At the LAK on r2SCAN geometries level, an In atom (bonded to 6 O; to 5 O without the defect; 3.78 Å from the defect) at interstitial H (charge -1; as H on metal; nearest metals In at 1.9 Å, In at 2.0 Å, In at 2.8 Å, In at 2.8 Å and In at 3.1 Å) in In₂O₃ with an amorphous structure (remark: such values missed their lab check, which had only other elements; a learned potential made the glass; usually not the lowest form at this charge; includes a lasting rearrangement of the glass) shows a C_Q(¹¹⁵In) of 127 MHz.

At the r²SCAN level, an In atom (bonded to 5 O; 3.95 Å from the defect) at interstitial H (charge -1; as H on metal; nearest metals In at 1.7 Å, In at 2.4 Å, In at 3.1 Å, Zn at 3.3 Å and Zn at 3.6 Å) in amorphous In-Ga-Zn-O (In:Ga:Zn = 4:2:3) (remark: such values missed their lab check, which had only other elements; a learned potential made the glass; usually not the lowest form at this charge) shows a C_Q(¹¹⁵In) of 178 MHz and an asymmetry parameter η of the electric field gradient tensor of 0.81.

According to HSE06 on r2SCAN geometries, an In atom (bonded to 5 O and 1 H; to 6 O without the defect; 2.11 Å from the defect) at an O vacancy holding one H (charge +1; as H on metal; the missing O was bonded to 3 In and 1 Ga; nearest metals Ga at 1.9 Å, In at 2.2 Å, In at 2.4 Å, In at 2.6 Å and Ga at 3.6 Å) in InGaZnO₄ with an amorphous structure (remark: such values missed their lab check, which had only other elements; a learned potential made the glass) has a C_Q(¹¹⁵In) of 194 MHz.

At the LAK on r2SCAN geometries level, an In atom (bonded to 6 O; 3.02 Å from the defect) at interstitial H (charge -1; as H on metal; nearest metals Zn at 1.7 Å, In at 2.3 Å, In at 2.4 Å, In at 2.5 Å and In at 3.0 Å) in amorphous In-Ga-Zn-O (In:Ga:Zn = 4:1:1) (remark: such values missed their lab check, which had only other elements; a learned potential made the glass; usually not the lowest form at this charge; includes a lasting rearrangement of the glass; the sign means little, as η is near 1) shows a C_Q(¹¹⁵In) of -115 MHz.

At the LAK on r2SCAN geometries level, an In atom (bonded to 6 O; 3.57 Å from the defect) at interstitial H (charge -1; as H on metal; nearest metals Zn at 1.6 Å, In at 2.0 Å, In at 3.3 Å, Ga at 3.4 Å and In at 3.6 Å) in amorphous In-Ga-Zn-O (In:Ga:Zn = 2:2:1) (remark: such values missed their lab check, which had only other elements; a learned potential made the glass; usually not the lowest form at this charge; includes a lasting rearrangement of the glass) shows a C_Q(¹¹⁵In) of 153 MHz.

At the r²SCAN level, an In atom (bonded to 6 O at 2.11 to 2.26 Å) in amorphous In-Ga-Zn-O (In:Ga:Zn = 5:1:3) (pristine, quenched model 1) (remark: such values missed their lab check, which had only other elements; a learned potential made the glass) shows a C_Q(¹¹⁵In) of 65 MHz and an asymmetry parameter η of the electric field gradient tensor of 0.17.

According to r2SCAN with semicore states, an In atom (bonded to 6 O at 2.11 to 2.26 Å) in amorphous In-Ga-Zn oxide (In:Ga:Zn = 3:1:1) (defect-free, quenched sample 2) (remark: such values missed their lab check, which had only other elements; a learned potential made the glass) has a C_Q(¹¹⁵In) of 205 MHz.

At the HSE06 on r2SCAN geometries level, an In atom (bonded to 5 O; 2.79 Å from the defect) at interstitial H (charge -1; as a hydroxyl; nearest metals Zn at 2.6 Å, In at 2.7 Å, In at 2.8 Å, Zn at 2.9 Å and Zn at 2.9 Å) in amorphous In-Zn-O with In:Zn = 1:3 (remark: such values missed their lab check, which had only other elements; a learned potential made the glass; it may ionize in a larger cell; metals trap two of the electrons, and in HSE06 such forms are almost never as stable as charge +1) shows a C_Q(¹¹⁵In) of 84 MHz.

According to r2SCAN with semicore states, an In atom (bonded to 5 O at 2.06 to 2.22 Å) in amorphous In-Ga-O with In:Ga = 3:1 (pristine, quenched model 3) (remark: such values missed their lab check, which had only other elements; a learned potential made the glass) has a C_Q(¹¹⁵In) of 198 MHz.

According to r²SCAN, an In atom (neighbours O at 2.07, 2.10, 2.13, 2.18 and 2.29 Å; nearest metal In at 3.13 Å; 2.34 Å from the defect) at an O vacancy (charge +2; the missing O was bonded to 4 In; nearest metals In at 1.8 Å, In at 2.3 Å, In at 2.7 Å, In at 2.7 Å and In at 3.4 Å) in amorphous In-Zn-O with In:Zn = 1:1 (remark: such values missed their lab check, which had only other elements; a learned potential made the glass; the structure isn't a minimum in HSE06; includes a lasting rearrangement of the glass) has a C_Q(¹¹⁵In) of -176 MHz and an asymmetry parameter η of the electric field gradient tensor of 0.53.

According to r²SCAN, an In atom (bonded to 5 O; 3.08 Å from the defect) (the lower in coupling of 2 such) at an O vacancy holding one H (charge -1; as H on metal; the missing O was bonded to 1 In, 2 Ga and 1 Zn; nearest metals Ga at 1.3 Å, In at 1.7 Å, Zn at 2.7 Å, Ga at 3.1 Å and Zn at 3.3 Å) in amorphous In-Ga-Zn-O (In:Ga:Zn = 2:1:3) (remark: such values missed their lab check, which had only other elements; a learned potential made the glass; metals trap two of the electrons, and in HSE06 such forms are almost never as stable as charge +1) has a C_Q(¹¹⁵In) of -261 MHz and an asymmetry parameter η of the electric field gradient tensor of 0.30.

At the LAK on r2SCAN geometries level, an In atom (bonded to 5 O at 2.06 to 2.30 Å) in amorphous In-Zn oxide (In:Zn = 2:1) (defect-free, quenched sample 1) (remark: such values missed their lab check, which had only other elements; a learned potential made the glass) shows a C_Q(¹¹⁵In) of 162 MHz.

At the HSE06 on r2SCAN geometries level, an In atom (bonded to 6 O; to 5 O without the defect; 2.90 Å from the defect) at interstitial H (charge -1; as a hydroxyl; nearest metals Zn at 2.4 Å, Ga at 2.9 Å, In at 2.9 Å, In at 2.9 Å and In at 3.0 Å) in amorphous In-Ga-Zn-O (In:Ga:Zn = 2:1:1) (remark: such values missed their lab check, which had only other elements; a learned potential made the glass; it may ionize in a larger cell; metals trap two of the electrons, and in HSE06 such forms are almost never as stable as charge +1) shows a C_Q(¹¹⁵In) of -326 MHz.

At the r2SCAN with semicore states level, an In atom (bonded to 5 O at 2.04 to 2.26 Å) in amorphous In-Ga-Zn oxide (In:Ga:Zn = 3:1:2) (defect-free, quenched sample 4) (remark: such values missed their lab check, which had only other elements; a learned potential made the glass; the sign means little, as η is near 1) shows a C_Q(¹¹⁵In) of -238 MHz.

At the LAK on r2SCAN geometries level, an In atom (with a share of the trapped electrons; neighbours O at 2.12, 2.15, 2.22 and 2.23 Å; nearest metal In at 3.11 Å; 2.85 Å from the defect) at interstitial H (charge -1; as a hydroxyl; nearest metals In at 2.6 Å, In at 2.7 Å, In at 2.8 Å, In at 2.9 Å and In at 2.9 Å) in amorphous In-Zn oxide (In:Zn = 5:1) (remark: such values missed their lab check, which had only other elements; a learned potential made the glass; it may ionize in a larger cell; metals trap two of the electrons, and in HSE06 such forms are almost never as stable as charge +1; includes a lasting rearrangement of the glass) shows a C_Q(¹¹⁵In) of 199 MHz and an asymmetry parameter η of the electric field gradient tensor of 0.66.

According to LAK on r2SCAN geometries, an In atom (bonded to 5 O; 3.52 Å from the defect) (the higher in coupling of 2 such) at an O vacancy holding two H (charge 0; as two H on metals; the missing O was bonded to 2 In, 1 Ga and 1 Zn; nearest metals Ga at 2.2 Å, Zn at 2.2 Å, In at 2.2 Å, In at 2.3 Å and In at 3.6 Å) in amorphous In-Ga-Zn-O (In:Ga:Zn = 10:1:1) (remark: such values missed their lab check, which had only other elements; a learned potential made the glass; the sign means little, as η is near 1) has a C_Q(¹¹⁵In) of 146 MHz.

At the r2SCAN with semicore states level, an In atom (bonded to 4 O at 2.03 to 2.13 Å) in amorphous In-Ga oxide (In:Ga = 2:1) (defect-free, quenched sample 2) (remark: such values missed their lab check, which had only other elements; a learned potential made the glass) shows a C_Q(¹¹⁵In) of -211 MHz.